DFT results

Y$_2$PdAu$_3$Ga$_4$ in P-4m2; r2SCAN+SOC; electronic DOS in a window of about ±0.4 eV centered on the Fermi energy: 0.432 states/eV per atom
Ba2SiTe4 in P21/m; HSE06; formation energy per atom: -1.25 eV/atom
MgNiSi(010) slab in Pnma, t$_{film}$ = 5.9 Å; PBEsol; electronic DOS in a window of about ±0.2 eV centered on the Fermi energy: 0.459 states/eV per atom
Sc$_2$Ni$_2$Zn, (010)-oriented film, about 8 Å thick, orientation given in the ordered crystal's axes, with platinum in place of the outermost nickel; PBEsol; magnetic moment: 0.00 μ_B/atom
MgZrF$_6$ in Fm-3m, vanadium substituting for Zr, 1 in every 4 substituted; r2SCAN; a: 7.908 angstrom; average nearest-neighbor distance at the 6-coordinate dopant site: 1.862 angstrom; lattice volume change on a per-atom basis: -2.665 %
Sc$_3$PtGa$_5$ in P-62m; PBEsol; calculated E$_{gap}$: 0.00 eV
Ti$_2$Se$_3$(010) slab in P2$_1$/m, t$_{film}$ = 8.8 Å; HSEsol (remark: doubtful: this k-mesh is coarse for a metal); work function: 4.75 eV
Pd3Ag2Sn in P2/m, Zn substituting for Pd (next to 6 Ag, 4 Pd and 2 Sn), 1 in 12; PET-OMAD-S (machine-learned potential); energy of substitution: 0.34 eV